{"compound": "RuCaSrBaO₆", "space_group": "F4̄3m", "method": "SevenNet-0 (machine-learned potential)", "remark": "not the ground state", "volume [Å³ per atom]": 14.6}
{"compound": "Mg4S2SeTe", "space_group": "P4mm", "method": "PET-OMat-S (machine-learned potential)", "volume [Å³ per atom]": 21.2}
{"compound": "SbAsP₆", "space_group": "Pm", "method": "rev-vdW-DF2", "volume [Å³ per atom]": 21.0}
{"compound": "W₃Fe₅B₈", "space_group": "C2", "method": "GGA-PBEsol", "volume [Å³ per atom]": 8.9}
{"compound": "Sc2Pd3Al", "space_group": "P-3m1", "method": "r²SCAN", "volume [Å³ per atom]": 16.6}
{"compound": "ordered Hg₀.₂₅Cd₀.₇₅Te", "space_group": "Cm", "method": "PET-OMat-S (machine-learned potential)", "volume [Å³ per atom]": 36.5}
{"compound": "Zr3C2N", "space_group": "P-3m1", "method": "MACE-MPA-0 (machine-learned potential)", "volume [Å³ per atom]": 12.8}
{"compound": "Sc3NiIn2", "space_group": "P4/mmm", "method": "GGA-PBEsol", "volume [Å³ per atom]": 19.5}